Calculated properties

| compound | system | method | remark | result |
|---|---|---|---|---|
| t-phase (P42/nmc) ZrO2 with Mg dopants on 3.12% of cation sites and both compensating (1.56%) and uncompensated (1.56%) vacancies on the O sublattice | zero stress, one Zr31MgO62 special quasirandom structure (SQS) | DFT-r2SCAN | the same calculation in r2SCAN+rVV10 missed its lab check | ΔE relative to the polar Pca2_1 phase 16.5 meV per formula unit |
| amorphous SiO2 with 4.1 OH per nm² | band of the Si-O stretch of OH bonded to Si (the lower in wavenumber of 2 such; one mode per cell) at the reacting site before the step O-H* + O-Hf(NEtMe)3* → (O)2Hf(NEtMe)2* + HNEtMe (earlier: Hf(NEtMe)4 binds at O-H and loses NEtMe as HNEtMe), 1.5 nm² cell | r2SCAN+rVV10 | not checked against measurements; one small patch, and a learned potential made the glass; less sure, as it couples to atoms that were held | out-of-plane IR intensity per cell 9.5 km/mol |
| pseudomorphic Si0.5Ge0.5/Si(001) | Si atom (bonded to 3 Si at 2.35 to 2.48 Å; 2.1 Å from the defect's centre; 2.4 Å into the Si from the interface) at a Si vacancy (charge 0; 3.4 Å into the Si from the interface) in a stack | PBEsol ΔSCF on HSE06 geometries | atoms' shifts narrowly missed their lab check; one small model of the interface; the frozen core made Si's shifts 12% too large in test molecules | ΔBE (Si 2p, same atom, with defect minus without) -0.12 eV; initial-state contribution to the Si 2p core-level shift relative to the same atom without the defect 0.36 eV; ΔE_B^final(Si 2p), screening term only, vs. the same atom without the defect -0.48 eV |
| ferroelectric orthorhombic HfO2 | Y_{Hf}-Si_{Hf}, charge -1, C1 symmetry, local vibrational mode: the 2nd highest of 3 | HSE06 at r2SCAN's lattice | its lab check passed, but had no case like this; may lie within the host's longitudinal optical band | mode frequency (harmonic) 825 cm^-1 |
| reactant complex of the gas-phase addition WOF4 + SiH3N(CH3)2 → W(N(CH3)2)(SiH3O)F4 | spin singlet | ωB97X-D3(BJ) | - | entropy change from the isolated reactants at 298 K and 1 bar -192.4 J/(mol K); overall charge on the first reactant's atoms by Hirshfeld (stockholder) partitioning -0.25 e |
| an extra Ga atom in amorphous Cu50Ta50 | relaxed from the largest voids, mean over sites | DFT-r2SCAN | this method missed its lab check; a learned potential made the glass; single hops understate the barrier to diffusion | migration barrier of the lowest-energy single hop, relative to its starting site 0.90 eV |
| bare GaN(10-10) | band of the rock of CH3 bonded to N (the 3rd highest in wavenumber of 3 such; one mode per cell) at the reacting site after the step SiMe3(NMe2) → SiMe3* + NMe2*, 1.0 nm² cell | rev-vdW-DF2 | not checked against measurements; the product may have lower forms | out-of-plane IR intensity per cell 0.0 km/mol |
| amorphous Ga-Zn-O with Ga:Zn = 2:1 | Ga atom (bonded to 4 O; 3.50 Å from the defect) at an O vacancy (charge 0; the missing O was bonded to 2 Ga and 2 Zn; nearest metals Ga at 1.6 Å, Ga at 1.8 Å, Zn at 2.5 Å, Zn at 2.6 Å and Zn at 2.8 Å) | HSE06 on r2SCAN geometries | such values missed their lab check; a learned potential made the glass | NQCC C_Q for Ga-71 15.2 MHz |